Calculated properties

According to GGA-PBE, PdTe in P63/mmc (at the lattice parameters of ScTe) (remark: doubtful) has a mean Fermi velocity of 4.317 10⁵ m/s. According to PET-OMat-S (machine-learned potential), BInN2 in I-42d has a lowest optical phonon at the zone centre (negative if imaginary) of 157.2 cm⁻¹, a mean lattice thermal conductivity at 300 K of 18.76 W/(m K), a lattice thermal conductivity across the c axis at 300 K of 20.31 W/(m K), a lattice thermal conductivity along the c axis at 300 K of 15.65 W/(m K) and a mean lattice thermal conductivity at 300 K with a single isotope of each element of 18.93 W/(m K).